[r2SCAN] SnSi2N2 (space group Cmc21): volumetric mass density = 4.19 g/cm3, energy relative to competing phases = 182 meV atom⁻¹, energy of cohesion = 5.15 eV/atom
[r2SCAN] Ga2Al5 (space group C2/m): volumetric mass density = 3.98 g/cm3, energy relative to competing phases = 50 meV atom⁻¹, energy of cohesion = 3.33 eV/atom, electronic density of states at the Fermi level N(E_F) = 0.38 per eV per atom
[r2SCAN] KSe3 (space group C2/m): volumetric mass density = 3.77 g/cm3, energy relative to competing phases = 100 meV atom⁻¹, energy of cohesion = 2.61 eV/atom, electronic density of states at the Fermi level N(E_F) = 0.21 per eV per atom
[r2SCAN] zinc-blende GeC (space group F-43m): volumetric mass density = 5.90 g/cm3, energy relative to competing phases = 368 meV atom⁻¹, energy of cohesion = 5.38 eV/atom
[r²SCAN+rVV10] La(CO3)(NO3) (space group P-6m2): volumetric mass density = 4.15 g/cm3, energy relative to competing phases = 24 meV atom⁻¹, energy of cohesion = 5.52 eV/atom
[r2SCAN] V5WSi2 (space group P-4m2): volumetric mass density = 7.82 g/cm3, energy relative to competing phases = 2 meV atom⁻¹, energy of cohesion = 5.56 eV/atom, electronic density of states at the Fermi level N(E_F) = 1.13 per eV per atom
[r2SCAN] LiCuBe4 (space group F-43m): volumetric mass density = 3.23 g/cm3, energy of cohesion = 3.51 eV/atom, electronic density of states at the Fermi level N(E_F) = 0.162 per eV per atom
[r²SCAN+U] TiNb3O6 (space group P6322): volumetric mass density = 6.05 g/cm3, energy relative to competing phases = 28 meV atom⁻¹
[r2SCAN] Nd3Ga5O12 (space group Ia-3d): volumetric mass density = 6.56 g/cm3, energy relative to competing phases = -27 meV atom⁻¹ [expt.: density = 6.614 g/cm³ (garnet, cubic, 293 K, X-ray)]
[r2SCAN] ScTaIr2BiSb (space group I-4): volumetric mass density = 12.47 g/cm3, energy relative to competing phases = 35 meV atom⁻¹, energy of cohesion = 5.91 eV/atom
[r2SCAN] TmHO (space group P-43m): volumetric mass density = 8.49 g/cm3, energy relative to competing phases = 48 meV atom⁻¹
[r²SCAN+rVV10] La3RuN5 (space group P4/ncc): volumetric mass density = 7.02 g/cm3, energy of cohesion = 5.90 eV/atom, electronic density of states at the Fermi level N(E_F) = 0.051 per eV per atom
[r2SCAN] CoMn3N4 (space group I4/mmm): volumetric mass density = 6.61 g/cm3, energy of cohesion = 4.58 eV/atom, electronic density of states at the Fermi level N(E_F) = 0.279 per eV per atom
[r²SCAN+rVV10] BiCd2SbI4 (space group R3m): volumetric mass density = 6.07 g/cm3, energy relative to competing phases = 31 meV atom⁻¹, energy of cohesion = 2.23 eV/atom
[r2SCAN] B2AsP (space group Pna21): volumetric mass density = 4.19 g/cm3, energy relative to competing phases = 30 meV atom⁻¹, energy of cohesion = 4.92 eV/atom
[r2SCAN] Li3PS4 (space group Pna21): volumetric mass density = 1.84 g/cm3, energy relative to competing phases = 6 meV atom⁻¹, energy of cohesion = 3.57 eV/atom